DFT results

1. copper germanate (CuGeO3) (P21/c, #14): r2SCAN+U maximum local moment m_max 0.71 Bohr magnetons, magnetization 0.00 T, FM stabilisation energy against the most favourable competing order -1 meV per magnetic atom
2. RuBO3 (R-3c, #167): r2SCAN maximum local moment m_max 0.59 Bohr magnetons, magnetization 0.00 T, FM stabilisation energy against the most favourable competing order -11 meV per magnetic atom
3. Cr3O5 (P-1): r2SCAN+U maximum local moment m_max 2.41 Bohr magnetons, magnetization 0.00 T, FM stabilisation energy against the most favourable competing order -12 meV per magnetic atom
4. Fe2TaW3O12 (P-1, #2): r2SCAN (remark: the magnetic order is undecided) maximum local moment m_max 3.38 Bohr magnetons, magnetization 0.39 T, magnitude of the spin polarization at the Fermi level 34 %, FM stabilisation energy against the most favourable competing order 1 meV per magnetic atom
5. RaTcO3 (Pm-3m): r2SCAN maximum local moment m_max 1.52 Bohr magnetons, magnetization 0.00 T, FM stabilisation energy against the most favourable competing order -389 meV per magnetic atom
6. CoCu (P-3m1): r2SCAN (remark: the magnetic order is undecided) maximum local moment m_max 1.94 Bohr magnetons, magnetization 0.00 T, magnitude of the spin polarization at the Fermi level 0.00 %, FM stabilisation energy against the most favourable competing order -1 meV per magnetic atom
7. Tm3Ni2TaO9 (P21/c, #14): r2SCAN+U (remark: 4f moments left out) maximum local moment m_max 1.69 Bohr magnetons, magnetization 0.00 T, FM stabilisation energy against the most favourable competing order -34 meV per magnetic atom
8. Fe6GeTe4Se4 (C222, #21): r2SCAN maximum local moment m_max 3.10 Bohr magnetons, magnetization 0.00 T, FM stabilisation energy against the most favourable competing order -300.8 meV per magnetic atom
9. ThMnSbN (P4/nmm, #129): r2SCAN maximum local moment m_max 4.06 Bohr magnetons, magnetization 0.00 T, FM stabilisation energy against the most favourable competing order -340 meV per magnetic atom
10. Mn5Fe3Si16 (Cm): r2SCAN maximum local moment m_max 1.45 Bohr magnetons, magnetization 0.00 T, FM stabilisation energy against the most favourable competing order -24 meV per magnetic atom
11. V4CN2 (Cmmm, #65): r2SCAN maximum local moment m_max 0.53 Bohr magnetons, magnetization 0.00 T, magnitude of the spin polarization at the Fermi level 0.00 %, FM stabilisation energy against the most favourable competing order -11 meV per magnetic atom
12. orthorhombic manganese germanium nitride: r2SCAN maximum local moment m_max 3.86 Bohr magnetons, magnetization 0.00 T, FM stabilisation energy against the most favourable competing order -224 meV per magnetic atom [measured: ordered moment 3.5 μB (for Mn, 298 K)]
13. Co3Ni12Ga (Im-3m, #229): r2SCAN maximum local moment m_max 2.08 Bohr magnetons, magnetization 0.94 T, magnitude of the spin polarization at the Fermi level 68 %, FM stabilisation energy against the most favourable competing order 33 meV per magnetic atom
14. ordered W0.5Mo0.5O2 (P-1, #2): HSE06 maximum local moment m_max 1.17 Bohr magnetons, magnetization 0.00 T
15. CrMoSe4 (Pm): r2SCAN+rVV10 maximum local moment m_max 1.94 Bohr magnetons, magnetization 0.00 T, FM stabilisation energy against the most favourable competing order -178 meV per magnetic atom
16. dititanium nitride (Ti2N) (R-3m, #166): r2SCAN+D3 maximum local moment m_max 0.24 Bohr magnetons, magnetization 0.00 T, magnitude of the spin polarization at the Fermi level 0.00 %, FM stabilisation energy against the most favourable competing order -11 meV per magnetic atom
17. MgNiMnF6 (Pmn21): r2SCAN+U (remark: the magnetic order is undecided) maximum local moment m_max 4.25 Bohr magnetons, magnetization 0.33 T, FM stabilisation energy against the most favourable competing order -15 meV per magnetic atom
18. KMoO3 (Pm-3m, #221): r2SCAN+rVV10 (remark: the magnetic order is undecided) maximum local moment m_max 0.07 Bohr magnetons, magnetization 0.03 T, magnitude of the spin polarization at the Fermi level 3 %, FM stabilisation energy against the most favourable competing order 0.0 meV per magnetic atom
19. Fe2MnGa (Fm-3m, #225): OFR2 maximum local moment m_max 2.19 Bohr magnetons, magnetization 0.00 T, magnitude of the spin polarization at the Fermi level 0.00 %, FM stabilisation energy against the most favourable competing order -26 meV per magnetic atom
20. CsTlNi2Mo3O12 (P213, #198): r2SCAN+U (remark: the magnetic order is undecided) maximum local moment m_max 1.72 Bohr magnetons, magnetization 0.00 T, FM stabilisation energy against the most favourable competing order -1.9 meV per magnetic atom
21. BeCr2S4 (Fd-3m): r2SCAN maximum local moment m_max 2.66 Bohr magnetons, magnetization 0.00 T, FM stabilisation energy against the most favourable competing order -27 meV per magnetic atom
22. SrLaNiO4 (I4mm, #107): r2SCANh (remark: the magnetic order is undecided) maximum local moment m_max 1.35 Bohr magnetons, magnetization 0.00 T, FM stabilisation energy against the most favourable competing order -5 meV per magnetic atom
23. CrTeSe (P3m1, #156): r2SCAN+rVV10 maximum local moment m_max 2.75 Bohr magnetons, magnetization 0.41 T, magnitude of the spin polarization at the Fermi level 37 %, FM stabilisation energy against the most favourable competing order 11 meV per magnetic atom
24. Mn2NTe (Cmcm, #63): r2SCAN (remark: the magnetic order is undecided) maximum local moment m_max 3.28 Bohr magnetons, magnetization 0.07 T, magnitude of the spin polarization at the Fermi level 11 %, FM stabilisation energy against the most favourable competing order -208 meV per magnetic atom